First-principles data

compound  symmetry  system  theory  remark  result
Ga4SnO8  C2/m  -  MACE-MPA-0 (machine-learned potential)  without LO-TO splitting  maximum zone-center phonon frequency (no LO-TO splitting) 708 cm⁻¹
GaAlN₂  P3m1, No. 156  (0001)-plane biaxial strain: +0.75%  DFT-PBE  without LO-TO splitting  maximum zone-center phonon frequency (no LO-TO splitting) 679 cm⁻¹
WCrO6  Pmma  -  MACE-MPA-0 (machine-learned potential)  -  atomic volume 15 A^3/atom
TaMoSeTe₃  -  atomically thin sheet  DFT (LDA)  doubtful  work function φ 5.3 eV
NbSnO4  P2/c  -  DFT-PBE  doubtful: it includes the strain energy of another functional's geometry  ΔHf -2.1 eV/atom
HfSn₂SiO₈  Pmmm, No. 47  +2% biaxial (001) strain at constant perpendicular cell length  HSE06@PBE  -  computed minimum direct energy gap 3.137 eV
Ba₂TiSnO₆  P4/mmm, No. 123  (001)-plane biaxial strain: +1%  AM05  -  elastic strain energy 2.262 meV/atom; average in-plane stress (σxx + σyy)/2 (tensile > 0) 3.027 GPa
Fe₃PtB₄  Pm, No. 6  -  BLYP  -  spin polarization ratio near the Fermi energy -59.72 %; largest local spin magnetic moment μ_spin 1.373 μB